r²SCAN+rVV10 predicts that the band of the antisymmetric deformation of CH3 bonded to Si (the lower in wavenumber of 2 such; 5 modes per cell) at the reacting site after the step SiMe3Cl → SiMe3* + Cl* on bare α-Al2O3(0001) (1.4 nm² cell) (remark: such values missed their lab check in r2SCAN+rVV10; other bonds also changed, which the equation doesn't show; the product may have lower forms) has a lowest harmonic frequency in the band of 1413 1/cm, a highest harmonic frequency in the band of 1454 1/cm, a harmonic vibrational frequency for an electric field normal to the surface of 1440 1/cm and a harmonic vibrational wavenumber for polarisation in the surface plane of 1432 1/cm.
r²SCAN+rVV10 gives the band of the Si-O stretch of OH bonded to Si (mixed with the bend of OH bonded to Si; motion of the slab's own bonds; 8 modes per cell) at the reacting site before the step O-H* + MoCl5 → O-MoCl4* + HCl on α-cristobalite SiO2(101) with 4.9 single silanols per nm² (1.6 nm² cell) (remark: such values missed their lab check in r2SCAN+rVV10) a lowest harmonic frequency in the band of 890 1/cm, a highest harmonic frequency in the band of 957 1/cm, a harmonic vibrational frequency for an electric field normal to the surface of 926 1/cm and a harmonic vibrational wavenumber for polarisation in the surface plane of 914 1/cm.
r²SCAN+rVV10 predicts that the band of the Si-H stretch of SiH bonded to three Si (2 modes per cell) at the reacting site after the step SnH4(g) → SnH3* + H* (at two bonded surface atoms (bare Si and bare Si)) on otherwise H-passivated (110) surface of Si (1.3 nm² cell) (remark: the product may have lower forms) has a lowest harmonic frequency in the band of 2145 1/cm and a highest harmonic frequency in the band of 2163 1/cm.
r²SCAN+rVV10 gives the band of the rock of CH3 bonded to In (4 modes per cell) at the reacting site after the step InMe3 → InMe2* + Me* on Ru(0001), with a quarter layer of O in hcp hollows (2×2) (1.0 nm² cell) (remark: such values missed their lab check in r2SCAN+rVV10; the product may have lower forms) a lowest harmonic frequency in the band of 677 1/cm and a highest harmonic frequency in the band of 754 1/cm.
r²SCAN+rVV10 predicts that the band of the antisymmetric Si-C stretch of CH3 bonded to Si (mixed with the rock of CH3 bonded to Si; 2 modes per cell) at the reacting site after the step N-H* + SiMe3(NMe2) → N-SiMe3* + HNMe2 on AlN(10-10) passivated with one NH2 group on every outermost Al and one H atom on every outermost N (0.9 nm² cell) (remark: the product may have lower forms) has a lowest harmonic frequency in the band of 672 1/cm and a highest harmonic frequency in the band of 689 1/cm.